Simulation summary

trigonal intermetallic Pt₂Ag(0001) in P3̄m1, no. 164, film thickness 14.0 Å
functional: PBEsol
work function Φ: 5.9 eV

AuIn8 in I4/mmm, (100) surface, 19.6 Å film
functional: HISS
work function Φ: 4.0 eV

monoclinic intermetallic Fe₂Pd₈Ag(100) in C2/m, no. 12, film thickness 19.8 Å
functional: HSE06
work function Φ: 4.3 eV

tetragonal intermetallic PtCuGa₄(101) in P4/mmm, no. 123, film thickness 13.5 Å
functional: PBEsol
work function Φ: 4.4 eV

Ni8Ga2Sb in C2/m, (001) surface, 5.5 Å film
functional: r²SCAN
work function Φ: 4.6 eV

S₆Se₂Sn₃Ta, neutral S-site vacancy (site 3 of 6) in a sheet, 36-atom host supercell
functional: WC
remark: doubtful
work function Φ: 5.0 eV

hexagonal intermetallic LaYNi₄Sn₂(112̄0) in P6̄m2, no. 187, film thickness 4.3 Å
functional: PBEsol
work function Φ: 3.3 eV

cubic intermetallic TiNiZnIn(110) in F4̄3m, no. 216, film thickness 6.6 Å
functional: WC
work function Φ: 4.2 eV

Sc3NiGa3Ge2 in P-62m, (10-10) surface, 22.9 Å film
functional: PBEsol
work function Φ: 3.6 eV

MgTiCuIn in P4mm, (110) surface, 8.5 Å film
functional: r²SCAN+rVV10
work function Φ: 4.2 eV

tetragonal intermetallic MgSc₃Ru₂(110) in P4/mmm, no. 123, film thickness 4.5 Å
functional: r²SCAN+D3(BJ)-ATM
work function Φ: 3.8 eV

rhombohedral hafnium zirconium nitride (Hf₃ZrN₃) in R3m, no. 160, (112̄0) surface plane, film thickness 8.0 Å
functional: HSE06
work function Φ: 3.4 eV

orthorhombic intermetallic AuCu₅(100) in Cmmm, no. 65, film thickness 11.0 Å
functional: PBEsol
work function Φ: 4.8 eV

orthorhombic lanthanum aluminum germanide (LaAlGe₂) in Cmcm, no. 63, (001) surface plane, film thickness 4.7 Å
functional: HSE06
work function Φ: 4.1 eV

PaO2 in Fm-3m, (111) surface, 12.5 Å film
functional: r²SCAN
work function Φ: 2.5 eV

tetragonal intermetallic Mn₃FeNi₂(110) in P4/mmm, no. 123, film thickness 6.0 Å
functional: PBEsol
remark: doubtful
work function Φ: 4.8 eV

tetragonal scandium titanium platinum nitride (ScTi₂PtN) in I4/mcm, no. 140, (100) surface plane, film thickness 11.4 Å
functional: HSE06
work function Φ: 3.1 eV

tetragonal calcium gold silicide (CaAu₂Si₂) in I4/mmm, no. 139, (100) surface plane, film thickness 6.5 Å
functional: r²SCAN+SOC
work function Φ: 4.2 eV

monoclinic intermetallic Y₂IrNi(100) in P2₁/m, no. 11, film thickness 15.6 Å
functional: optPBE-vdW
work function Φ: 3.0 eV

CoGe in Pnma, (100) surface, 5.4 Å film
functional: BEEF-vdW
work function Φ: 4.9 eV

tetragonal intermetallic V₄W₃Cr(110) in P4/mmm, no. 123, film thickness 8.5 Å
functional: PBEsol
work function Φ: 4.8 eV

orthorhombic nickel silicide (Ni₂Si) in Pmmn, no. 59, (010) surface plane, film thickness 3.8 Å
functional: r²SCAN+rVV10
work function Φ: 5.0 eV
experiment: Ni2Si (Pnma): work function 4.94 eV

tetragonal iron cobalt hafnium silicide (FeCoHfSi₂) in I4̄m2, no. 119, (100) surface plane, film thickness 7.5 Å
functional: PBEsol
work function Φ: 4.7 eV

orthorhombic tantalum copper germanide (TaCuGe) in Pnma, no. 62, (001) surface plane, film thickness 3.7 Å
functional: r²SCAN
work function Φ: 4.2 eV

tetragonal copper aluminum silicide (Cu₅Al₂Si) in I4/mmm, no. 139, (100) surface plane, film thickness 3.8 Å
functional: r²SCAN+D4
work function Φ: 4.5 eV

orthorhombic intermetallic Sr₃Mg₂Au₃Sn(010) in Amm2, no. 38, film thickness 13.5 Å
functional: WC
work function Φ: 1.8 eV

orthorhombic intermetallic Ta₆W₅Al(001) in Immm, no. 71, film thickness 13.6 Å
functional: r²SCAN+rVV10
work function Φ: 5.1 eV

rhombohedral lanthanum palladium phosphide (La₂Pd₆P) in R3̄m, no. 166, (0001) surface plane, film thickness 17.0 Å
functional: optB88-vdW
work function Φ: 4.4 eV

monoclinic intermetallic Au₆Ag₂Zn₃(100) in C2/m, no. 12, film thickness 9.2 Å
functional: HSE06
work function Φ: 4.5 eV

tetragonal intermetallic CoPt₄Ni(101) in P4/mmm, no. 123, film thickness 10.5 Å
functional: PBEsol
work function Φ: 5.1 eV

Nb3IrPt2 in P4/mmm, (110) surface, 6.0 Å film
functional: PBEsol
work function Φ: 4.6 eV

tetragonal cesium sodium antimonide (CsNaSb) in I4/mmm, no. 139, (100) surface plane, film thickness 10.9 Å
functional: r²SCAN+rVV10
work function Φ: 2.5 eV